Calculated properties

crystal  symmetry  functional  remark  heat of formation [eV per atom]
SrMnPdAs₂  I4̄m2, no. 119  MACE-MPA-0 (machine-learned potential)  doubtful: it relaxed to a cell whose proportions differ from the given one's by over 8%  -0.67
LaZnAl  C2/m  DFT (PBEsol)  -  -0.42